TaIrSi (space group Pnma), DFT-r2SCAN optimised structure, b0 < a0 < c0 | GGA-PBEsol | ballistic conductance per unit area across the (111) plane: 0.182 ×10¹⁵ S/m²
amorphous indium gallium oxide (In:Ga = 1:5 in atomic ratio) with interstitial oxygen, mean over 3 sites with 1 In + 2 Ga around the defect's anion, Fermi level at the conduction band minimum, against ½O2 | HSE (remark: a learned potential made the glass; not checked against measurements, and a related check on crystals missed) | ΔEf (charge -2): -1.44 eV
amorphous In-Ga-Zn oxide (In:Ga:Zn = 5:1:3), O atom (bonded to 3 In and 1 Zn; to 2 In and 1 Zn without the defect; 3.32 Å from the defect) at an O vacancy (charge 0; the missing O was bonded to 4 In; nearest metals In at 1.7 Å, In at 1.9 Å, In at 2.1 Å, In at 2.6 Å and Zn at 3.2 Å) | HSE06 on r2SCAN geometries (remark: such values missed their lab check; a learned potential made the glass; it may ionize in a larger cell) | C_Q(¹⁷O): -2.89 MHz
low-density a-InGaZnO₄ (ρ = 5.53 g/cm³), O atom (bonded to 1 Ga and 2 Zn; 2.94 Å from the defect) at an O vacancy holding one H (charge -1; as H on metal; the missing O was bonded to 2 In and 1 Ga; nearest metals Ga at 2.0 Å, In at 2.6 Å, In at 2.9 Å, Ga at 2.9 Å and Zn at 3.3 Å) | LAK on r2SCAN geometries (remark: such values missed their lab check; a learned potential made the glass; metals trap two of the electrons, and in HSE06 such forms are almost never as stable as charge +1; the sign means little, as η is near 1) | C_Q(¹⁷O): -3.40 MHz
zinc-blende GaN doped with 6.25% Be on the cation sublattice and compensated by 2.08% vacancies on the N sublattice, zero stress, one Ga₄₅Be₃N₄₇ special quasirandom structure (SQS) | r²SCAN (remark: not checked against measurements) | a lattice parameter: 4.480 angstrom
reaction CH₃C(O)O* + O* → CH₂C(O)O* + OH* on the Ru(101̄1) surface | rev-vdW-DF2 | length of the breaking C-H bond in the transition state: 1.49 angstrom | TS H···O distance (bond formation): 1.17 angstrom | modulus of the imaginary harmonic frequency of the transition structure on a rigid slab: 1127 cm⁻¹ | net atomic Bader charges summed over the adsorbate in the transition state: -1.48 e | ZPE(TS) − ZPE(reactant state): -0.16 eV
4H-SiC(0001), with one H on each top Si atom, after adsorbing 6.1 H per nm², removal of one surface atom as SiH4(g), surface unit cell of 0.98 nm² | HSE06//r2SCAN+rVV10 (remark: not checked against measurements; a rebuilt layer, which a real surface needn't reach; an upper bound; on the hexagonally stacked one of this polytype's two terraces) | lowest removal energy found among the sites, with any ligands supplied by the surface: 2.58 eV
hydroxylated wurtzite ZnO(0001), with 5.6 bridging OH per nm², band of the rock of CH3 bonded to Si (mixed with the antisymmetric Si-C stretch of CH3 bonded to Si; the 3rd highest in wavenumber of 3 such; 2 modes per cell) at the reacting site after the step O-H* + SiMe3(NMe2) → O-SiMe3* + HNMe2, 1.1 nm² cell | GGA-PBEsol (remark: not checked against measurements; the slab has an unscreened polarization field; the product may have lower forms) | out-of-plane IR intensity per cell: 0.1 km/mol
gaseous CoOBr2, name: dibromooxocobalt | r2SCAN-D4//ωB97X-D3(BJ) (remark: not checked against measurements) | vertical ionisation energy (VIE): 10.26 eV | adiabatic ionisation energy to the rearranged cation: 9.99 eV | vertical EA: 3.32 eV
free pair of neutral yttrium and mercury atoms, lowest state found, positive when the dipole vector (− to +) points toward Hg | scalar-relativistic r2SCAN | dipole moment μ at an interatomic distance of 2.4 Å: -2.08 D | dipole moment μ at an interatomic distance of 2.6 Å: 0.01 D | dipole moment μ at an interatomic distance of 2.8 Å: -0.05 D | dipole moment μ at an interatomic distance of 3 Å: -0.12 D
PF₃ on the Al/Ni-terminated (110) surface of NiAl at an initial Al(CH₃) coverage of 4.9 nm⁻², 1.64 nm² surface supercell | r2SCAN+rVV10//rev-vdW-DF2 (remark: the same calculation in rev-vdW-DF2 missed its lab check on clean surfaces) | Ead (negative = bound): -1.40 eV
gaseous SiF4(NHMe2), name: (dimethylamine)tetrafluorosilicon | binary-encounter-Bethe (BEB) theory on Hartree-Fock orbitals with an ωB97M-V threshold (remark: not checked against measurements) | maximum of the total ionization cross section σ_ion(E) for electron collisions: 12.7 Å² | electron energy at the ionization cross section maximum: 102 eV
TiSi2 (space group Fddd), interstitial F, under 1 bar of F2, if no compound forms | r2SCAN+rVV10 on rescaled r2SCAN geometries (remark: not checked against measurements) | common logarithm of the equilibrium F-to-host atom ratio in solid solution at 400 °C: -2.5 | common logarithm of the equilibrium F-to-host atom ratio in solid solution at 800 °C: -3.0
elementary step CH₃C(CH₃)OH* + * → CH₃C(CH₂)OH* + H* on Cu(111) | optB88-vdW//rev-vdW-DF2 (remark: not checked against measurements) | ΔE_rxn (species adsorbed separately): -0.19 eV
wurtzite Ga₀.₇₅Sc₀.₂₅N containing 8.33 at.% lutetium relative to total cations, 0 GPa, Ga₃₂Sc₁₂Lu₄N₄₈ quasirandom supercell, single configuration, one polar domain | DFT-LDA (remark: the same calculation in r2SCAN+rVV10 missed its lab check) | piezoelectric strain coefficient d33: 15.8 pm/V | piezoelectric strain coefficient d31: -6.0 pm/V | piezoelectric strain coefficient d15: -3.7 pm/V | d33,f of a substrate-clamped film along the c axis: 8.92 pm/V
Cu₂O(100) with a bridging OH density of 5.6 nm⁻², as a model of the native oxide on Cu, reaction O-H* + Ru(EtCp)(NC4H4) → O-Ru(EtCp)* + pyrrole (Ru(EtCp)(NC4H4) = (ethylcyclopentadienyl)(pyrrolyl)ruthenium), 1.43 nm² surface unit cell | optB88-vdW//r2SCAN+rVV10 (remark: not checked against measurements) | ΔEr for forming the adsorbed products from the non-interacting reactants: -0.18 eV | reaction energy from the separated reactants to the separated products: 0.06 eV | gaseous product desorption energy: 0.24 eV